Relaxed structures from a DFT study of interstitial Li at the C core of the 30° Shockley partial in SiC (F-43m)

They can include metastable forms and reference structures, such as a clean host or a free molecule. Learned potentials proposed many of the starting structures, and made any amorphous part.

The defect in the dipole's cell (C288LiSi288, charge +1), relaxed in r2SCAN:
577
Lattice="16.4965 -15.1155 0.7512 15.6266 15.1155 -0.6638 0 0 12.3218" pbc="T T T"
C 9.607 7.231 -0.273
Si 20.34 5.343 -0.168
C 20.32 7.223 -0.174
Si 11.404 7.856 -0.189
Si 22.09 7.852 -0.231
C 11.423 9.749 -0.168
C 16.853 2.196 -0.054
Si 13.275 2.827 -0.091
Si 18.618 2.829 -0.08
C 13.222 4.711 -0.142
C 18.571 4.713 -0.125
Si 15.004 5.337 -0.122
C 14.985 7.223 -0.133
Si 16.765 7.848 -0.13
C 16.768 9.735 -0.106
Si 13.218 10.371 -0.108
Si 18.543 10.356 -0.127
C 18.563 12.244 -0.076
Si 11.673 0.303 0.043
Si 16.936 0.311 0.033
C 13.268 12.262 -0.038
Si 15.065 12.898 -0.02
C 9.976 -0.366 0.114
C 13.499 -2.835 0.17
Si 9.994 -2.256 0.227
Si 20.633 -2.187 0.18
C 22.519 -5.331 0.318
C 8.279 -3.008 0.337
C 24.322 -2.759 0.333
C 6.461 -5.397 0.449
Si 8.253 -4.833 0.357
Si 24.315 -4.679 0.387
Si 4.693 -2.244 0.535
C 4.72 -0.342 0.633
Si 26.149 -2.172 0.652
Si 3.033 0.321 0.732
C 31.686 -0.322 0.842
Si 29.929 0.318 0.895
C 3.237 2.211 0.91
C 26.305 -0.285 0.954
Si 5.051 2.837 0.963
Si 26.524 2.894 1.136
C 5.097 4.721 1.055
C 26.545 4.766 1.169
Si 6.903 5.326 1.188
Si 8.708 7.877 1.241
C 7.361 -0.512 1.274
C 8.783 2.151 1.314
C 24.752 2.348 1.256
C 10.524 4.705 1.329
Si 22.994 5.384 1.286
C 22.982 7.254 1.294
Si 10.57 2.818 1.384
Si 21.272 2.844 1.401
C 15.902 4.71 1.427
C 21.235 4.728 1.364
Si 12.315 5.337 1.381
Si 17.677 5.337 1.416
C 12.304 7.226 1.365
C 17.655 7.22 1.406
Si 19.429 7.843 1.377
Si 14.092 7.852 1.405
C 14.105 9.742 1.431
C 19.424 9.724 1.396
Si 15.89 10.368 1.446
C 23.088 -0.309 1.49
Si 9.013 0.291 1.543
C 14.179 2.195 1.474
C 19.515 2.204 1.465
Si 15.953 2.825 1.474
C 15.934 12.259 1.508
Si 17.717 12.892 1.493
C 12.518 -0.324 1.625
C 17.844 -0.318 1.585
Si 14.28 0.311 1.586
Si 19.601 0.32 1.551
Si 24.728 0.529 1.591
C 14.403 -12.902 1.692
Si 16.185 -12.271 1.67
C 16.232 -10.382 1.731
Si 18.016 -9.753 1.742
Si 16.22 -4.719 1.74
C 16.172 -2.834 1.69
Si 12.611 -2.209 1.71
Si 17.943 -2.203 1.685
Si 12.691 -9.737 1.779
C 12.69 -7.855 1.798
C 18.032 -7.864 1.765
Si 14.465 -7.232 1.766
Si 19.819 -7.236 1.8
C 14.445 -5.347 1.754
C 19.81 -5.346 1.781
Si 10.887 -4.737 1.818
Si 21.598 -4.71 1.829
C 10.849 -2.849 1.784
C 21.557 -2.822 1.764
Si 7.339 -2.369 1.784
Si 23.334 -2.158 1.785
C 23.415 -7.883 1.919
Si 9.134 -7.251 1.897
C 9.12 -5.376 1.909
C 25.22 -5.329 1.964
Si 5.565 -4.782 2.002
C 5.577 -2.908 2.023
Si 27.026 -4.724 2.111
Si 5.733 0.308 2.068
C 27.066 -2.832 2.187
Si 28.883 -2.215 2.261
C 2.195 -0.327 2.274
Si 0.442 0.315 2.326
C 29.032 -0.321 2.414
Si 27.297 0.324 2.503
C 5.982 2.163 2.497
C 27.38 2.226 2.645
Si 25.661 5.384 2.731
Si 7.817 2.755 2.777
Si 23.891 2.947 2.825
C 7.813 4.666 2.768
C 23.877 4.8 2.814
Si 9.609 5.327 2.842
C 9.608 7.231 2.809
C 22.164 2.224 2.941
C 13.219 4.708 2.939
Si 20.342 5.346 2.912
C 14.986 7.224 2.948
C 20.322 7.228 2.906
Si 11.404 7.858 2.892
Si 22.092 7.86 2.85
C 11.42 9.753 2.913
Si 22.224 0.332 3.041
C 11.481 2.188 2.969
C 16.855 2.197 3.025
Si 13.27 2.823 2.992
Si 18.619 2.83 3
C 18.573 4.714 2.955
Si 15.004 5.336 2.959
Si 16.768 7.849 2.951
C 16.776 9.739 2.975
Si 13.216 10.373 2.974
Si 18.555 10.361 2.955
C 13.26 12.264 3.045
C 18.602 12.256 3.004
C 15.19 -0.32 3.13
C 20.486 -0.31 3.119
Si 11.587 0.31 3.139
Si 16.946 0.312 3.111
Si 15.056 12.897 3.063
C 17.062 -12.905 3.2
Si 18.854 -12.273 3.21
C 13.508 -2.839 3.248
C 18.853 -2.832 3.25
Si 15.273 -2.206 3.218
C 9.766 -0.333 3.235
Si 13.53 -12.265 3.252
C 13.568 -10.375 3.303
C 18.906 -10.384 3.283
Si 20.699 -9.758 3.338
Si 15.346 -9.749 3.28
C 15.355 -7.86 3.302
Si 11.802 -7.237 3.35
Si 17.135 -7.234 3.302
C 11.784 -5.356 3.342
C 17.12 -5.346 3.289
Si 13.553 -4.724 3.295
Si 18.902 -4.718 3.305
Si 9.948 -2.223 3.318
Si 20.629 -2.193 3.265
C 10.031 -7.865 3.409
C 20.721 -7.863 3.355
Si 22.516 -7.235 3.431
C 22.522 -5.328 3.398
C 8.159 -2.8 3.446
C 24.331 -2.749 3.41
Li 7.524 -0.649 3.409
C 6.45 -5.375 3.532
Si 8.209 -4.744 3.451
Si 24.318 -4.675 3.466
Si 4.765 -2.256 3.619
Si 26.179 -2.184 3.73
C 4.975 -0.355 3.702
Si 3.146 0.304 3.804
C 31.657 -0.323 3.928
C 26.421 -0.317 4.046
Si 29.907 0.318 3.986
Si 24.774 0.527 3.956
C 3.265 2.196 3.986
Si 5.07 2.818 4.047
C 5.104 4.711 4.13
Si 26.538 2.902 4.221
C 26.551 4.771 4.25
C 24.782 2.342 4.342
Si 6.905 5.325 4.268
Si 8.708 7.877 4.321
C 8.763 2.145 4.43
C 10.521 4.702 4.413
C 21.233 4.729 4.444
Si 22.992 5.388 4.372
C 12.303 7.226 4.445
C 22.981 7.257 4.374
C 19.512 2.205 4.545
Si 10.567 2.815 4.476
Si 21.268 2.845 4.484
C 15.903 4.71 4.507
Si 12.315 5.336 4.463
Si 17.678 5.337 4.496
C 17.656 7.221 4.487
Si 19.429 7.843 4.459
Si 14.092 7.852 4.485
C 14.106 9.741 4.51
C 19.424 9.724 4.482
Si 15.891 10.368 4.525
C 23.197 -0.272 4.596
Si 14.286 0.31 4.646
Si 19.589 0.32 4.641
C 14.183 2.195 4.552
Si 15.955 2.825 4.553
C 15.936 12.259 4.581
Si 17.721 12.893 4.566
C 12.528 -0.326 4.671
C 17.836 -0.318 4.669
C 14.396 -12.901 4.773
Si 16.18 -12.27 4.752
C 16.23 -10.38 4.811
Si 18.015 -9.75 4.823
C 18.032 -7.86 4.846
Si 14.466 -7.231 4.848
C 14.445 -5.346 4.837
Si 16.22 -4.719 4.821
C 10.85 -2.855 4.839
C 16.17 -2.834 4.773
C 21.573 -2.808 4.844
Si 12.611 -2.212 4.776
Si 17.94 -2.202 4.767
Si 12.694 -9.734 4.861
C 12.692 -7.853 4.88
Si 19.82 -7.232 4.881
C 19.814 -5.34 4.862
Si 10.888 -4.741 4.884
Si 21.604 -4.702 4.91
Si 23.363 -2.139 4.873
Si 9.011 0.32 4.899
C 23.416 -7.884 4.998
Si 9.134 -7.253 4.956
C 9.121 -5.379 4.953
C 25.218 -5.328 5.045
Si 5.565 -4.783 5.102
Si 7.327 -2.346 5.148
Si 27.024 -4.725 5.197
C 5.569 -2.911 5.154
C 27.061 -2.833 5.281
Si 28.877 -2.209 5.35
C 2.208 -0.326 5.317
Si 0.45 0.316 5.38
Si 5.721 0.304 5.38
C 29.007 -0.315 5.517
Si 27.251 0.337 5.603
C 5.962 2.182 5.602
C 7.358 -0.493 5.66
C 27.379 2.231 5.731
Si 25.656 5.386 5.81
Si 7.799 2.776 5.88
Si 23.896 2.905 5.893
C 7.808 4.68 5.851
C 23.88 4.778 5.889
Si 9.607 5.33 5.925
C 9.608 7.233 5.889
Si 22.091 7.853 5.933
C 11.504 2.189 6.05
C 22.16 2.226 6.016
C 13.224 4.713 6.02
C 18.572 4.713 6.037
Si 15.006 5.339 6.04
Si 20.34 5.343 5.993
C 14.986 7.224 6.029
C 20.321 7.224 5.988
Si 16.766 7.849 6.032
Si 11.405 7.857 5.973
C 11.424 9.75 5.993
Si 18.545 10.358 6.038
Si 22.258 0.343 6.103
C 16.853 2.197 6.107
Si 13.279 2.83 6.072
Si 18.618 2.83 6.081
C 16.77 9.736 6.056
Si 13.219 10.372 6.053
C 18.566 12.245 6.089
C 13.269 12.263 6.122
Si 15.066 12.898 6.141
C 15.174 -0.319 6.213
C 20.503 -0.303 6.182
Si 11.691 0.306 6.219
Si 16.937 0.311 6.193
C 17.066 -12.905 6.274
Si 13.528 -12.266 6.336
Si 18.859 -12.274 6.287
C 13.499 -2.835 6.328
C 18.857 -2.83 6.328
Si 15.267 -2.204 6.299
Si 20.633 -2.187 6.34
C 9.999 -0.362 6.316
C 13.568 -10.376 6.384
C 18.908 -10.385 6.357
Si 20.702 -9.763 6.415
Si 15.346 -9.749 6.362
C 15.356 -7.861 6.383
C 20.722 -7.867 6.434
Si 11.798 -7.233 6.43
Si 17.136 -7.233 6.383
C 11.775 -5.35 6.423
C 17.122 -5.346 6.369
Si 13.548 -4.721 6.376
Si 18.903 -4.717 6.385
Si 9.997 -2.257 6.401
C 10.022 -7.852 6.489
Si 22.515 -7.238 6.511
C 22.519 -5.331 6.479
Si 8.254 -4.83 6.533
Si 24.315 -4.679 6.548
C 8.283 -3.005 6.54
C 24.322 -2.759 6.494
C 6.463 -5.395 6.614
Si 4.698 -2.239 6.712
Si 26.149 -2.172 6.813
C 4.739 -0.34 6.815
Si 3.048 0.32 6.902
C 31.686 -0.321 7.002
C 26.304 -0.284 7.114
Si 29.929 0.318 7.055
C 3.24 2.21 7.073
Si 5.057 2.827 7.136
C 5.099 4.716 7.218
Si 26.524 2.894 7.296
C 26.545 4.766 7.328
C 7.375 -0.503 7.419
C 24.752 2.348 7.417
Si 6.903 5.327 7.352
Si 22.994 5.384 7.447
Si 8.708 7.877 7.403
C 8.787 2.147 7.482
Si 10.57 2.816 7.55
C 10.525 4.704 7.491
C 21.235 4.728 7.525
Si 12.316 5.337 7.543
C 12.304 7.227 7.526
C 22.983 7.254 7.455
Si 19.431 7.847 7.539
C 14.182 2.196 7.636
C 19.515 2.205 7.626
Si 15.955 2.826 7.635
Si 21.272 2.844 7.562
C 15.903 4.711 7.588
Si 17.678 5.338 7.577
C 17.657 7.223 7.567
Si 14.092 7.852 7.566
C 14.105 9.742 7.592
C 19.43 9.729 7.559
Si 15.89 10.368 7.607
C 17.844 -0.318 7.745
C 23.088 -0.309 7.651
Si 14.289 0.311 7.749
Si 19.601 0.32 7.712
C 15.932 12.259 7.668
Si 17.716 12.893 7.656
Si 16.185 -12.271 7.831
Si 17.943 -2.202 7.846
C 12.534 -0.325 7.791
Si 9.005 0.275 7.754
Si 24.728 0.529 7.752
C 14.403 -12.902 7.852
C 16.232 -10.381 7.891
Si 18.016 -9.753 7.903
Si 12.69 -9.737 7.939
C 18.032 -7.863 7.926
Si 14.465 -7.232 7.926
C 14.445 -5.347 7.914
C 19.81 -5.345 7.942
Si 16.22 -4.719 7.9
C 10.859 -2.854 7.948
C 16.172 -2.833 7.85
C 21.556 -2.822 7.925
Si 12.616 -2.211 7.872
Si 23.334 -2.158 7.946
C 12.69 -7.856 7.958
Si 19.819 -7.236 7.961
Si 10.891 -4.739 7.98
Si 21.597 -4.71 7.99
Si 7.356 -2.306 8.01
C 23.415 -7.882 8.081
Si 9.136 -7.254 8.058
C 9.127 -5.384 8.073
C 25.22 -5.328 8.125
Si 5.573 -4.769 8.169
C 5.59 -2.894 8.197
Si 27.026 -4.724 8.272
C 27.066 -2.832 8.348
Si 5.797 0.278 8.273
Si 28.883 -2.215 8.422
C 2.192 -0.327 8.434
Si 0.441 0.316 8.485
C 29.031 -0.321 8.574
Si 27.297 0.325 8.663
C 5.99 2.155 8.663
C 27.379 2.226 8.806
Si 7.815 2.751 8.943
C 7.813 4.667 8.928
Si 25.662 5.382 8.892
Si 23.891 2.946 8.985
C 23.877 4.799 8.975
Si 9.607 5.325 9.003
C 9.608 7.23 8.969
Si 22.094 7.862 9.011
C 11.483 2.184 9.13
C 22.164 2.224 9.102
C 13.219 4.708 9.1
C 18.574 4.715 9.116
Si 15.003 5.336 9.12
Si 20.343 5.347 9.073
C 14.986 7.224 9.109
C 20.323 7.229 9.067
Si 11.403 7.857 9.053
Si 16.768 7.85 9.112
C 16.776 9.74 9.136
C 11.42 9.752 9.074
Si 13.215 10.372 9.135
Si 18.555 10.364 9.116
Si 22.224 0.332 9.202
C 16.857 2.198 9.186
Si 13.269 2.821 9.154
Si 18.62 2.831 9.161
C 13.259 12.264 9.206
C 18.599 12.258 9.166
Si 15.054 12.897 9.223
C 15.194 -0.32 9.293
C 20.486 -0.31 9.28
Si 11.591 0.305 9.301
Si 16.948 0.312 9.273
C 17.061 -12.904 9.36
Si 13.529 -12.265 9.412
Si 18.855 -12.273 9.371
C 18.905 -10.383 9.443
Si 15.346 -9.748 9.441
C 17.12 -5.346 9.449
C 13.513 -2.841 9.41
C 18.853 -2.831 9.411
Si 15.275 -2.206 9.38
Si 20.629 -2.193 9.426
C 9.792 -0.344 9.387
C 13.567 -10.375 9.464
Si 20.7 -9.759 9.498
C 15.354 -7.86 9.463
C 20.721 -7.863 9.515
Si 11.803 -7.238 9.511
Si 17.135 -7.233 9.462
C 11.787 -5.359 9.504
Si 13.555 -4.724 9.457
Si 18.901 -4.718 9.465
Si 9.948 -2.221 9.479
C 10.033 -7.869 9.57
Si 22.515 -7.234 9.592
C 22.521 -5.327 9.559
Si 8.217 -4.743 9.613
Si 24.318 -4.675 9.627
C 8.181 -2.818 9.613
C 24.331 -2.748 9.571
C 6.455 -5.376 9.693
Si 4.762 -2.246 9.781
Si 26.179 -2.184 9.891
C 4.95 -0.351 9.869
Si 3.143 0.305 9.963
C 31.655 -0.322 10.087
Si 29.905 0.319 10.146
Si 24.774 0.527 10.117
C 3.261 2.198 10.146
C 26.421 -0.317 10.207
Si 5.069 2.815 10.204
C 5.104 4.711 10.29
Si 26.538 2.901 10.382
C 26.551 4.771 10.412
Si 6.904 5.324 10.426
C 24.782 2.342 10.503
Si 22.992 5.387 10.533
C 22.982 7.255 10.534
Si 8.708 7.877 10.482
C 8.75 2.127 10.579
Si 10.554 2.8 10.634
Si 21.268 2.845 10.645
C 10.517 4.694 10.573
C 21.233 4.728 10.605
Si 12.311 5.332 10.623
C 12.301 7.223 10.606
C 17.656 7.221 10.648
Si 19.43 7.845 10.619
Si 14.091 7.85 10.645
C 19.426 9.726 10.642
C 14.183 2.195 10.713
C 19.512 2.205 10.707
Si 15.955 2.825 10.714
C 15.903 4.71 10.668
Si 17.678 5.337 10.657
C 14.105 9.74 10.671
Si 15.89 10.367 10.685
C 15.933 12.258 10.742
Si 17.715 12.893 10.724
C 12.533 -0.328 10.832
C 17.837 -0.318 10.831
C 23.197 -0.272 10.757
Si 14.287 0.31 10.808
Si 19.59 0.32 10.802
C 14.395 -12.901 10.934
Si 16.179 -12.269 10.912
C 16.171 -2.834 10.935
Si 12.614 -2.214 10.937
Si 17.941 -2.202 10.929
C 16.229 -10.379 10.972
Si 12.694 -9.735 11.022
Si 18.014 -9.749 10.983
C 12.692 -7.854 11.042
C 18.031 -7.86 11.006
Si 14.466 -7.231 11.009
Si 19.82 -7.232 11.041
C 14.445 -5.346 10.999
C 19.814 -5.34 11.023
Si 10.891 -4.742 11.044
Si 16.22 -4.719 10.983
C 10.857 -2.859 10.999
C 21.573 -2.808 11.005
Si 23.363 -2.139 11.034
Si 8.93 0.267 10.984
Si 9.136 -7.257 11.116
C 9.127 -5.389 11.112
Si 21.604 -4.702 11.071
C 23.415 -7.884 11.158
C 25.218 -5.328 11.206
Si 5.57 -4.775 11.258
C 5.576 -2.904 11.306
Si 7.332 -2.299 11.25
Si 27.023 -4.725 11.358
C 27.061 -2.833 11.442
Si 28.876 -2.209 11.511
C 2.197 -0.325 11.475
Si 0.444 0.316 11.54
Si 5.718 0.295 11.515
C 29.007 -0.315 11.678
C 7.337 -0.491 11.848
Si 27.251 0.337 11.764
C 5.955 2.179 11.761
C 27.379 2.23 11.892
Si 7.793 2.77 12.026
C 7.806 4.676 12.009
Si 25.656 5.386 11.972
Si 23.896 2.905 12.054
C 23.88 4.778 12.051
Si 9.605 5.327 12.083
C 11.499 2.186 12.208
C 22.161 2.226 12.177
C 20.503 -0.304 12.344
Si 22.258 0.343 12.264
C 17.063 -12.904 12.434
Si 18.857 -12.272 12.444
C 15.172 -0.32 12.376
Si 13.528 -12.266 12.497
C 13.568 -10.376 12.546
C 18.907 -10.383 12.518
Si 15.346 -9.749 12.523
C 15.356 -7.861 12.544
Si 17.136 -7.233 12.544
C 17.122 -5.346 12.53
Si 13.548 -4.721 12.538
Si 18.903 -4.717 12.546
C 18.857 -2.83 12.49
Si 15.266 -2.205 12.461
Si 20.701 -9.761 12.573
C 20.721 -7.866 12.594
Si 11.798 -7.233 12.592
C 11.775 -5.349 12.586
C 10.022 -7.852 12.652
Si 22.515 -7.238 12.671
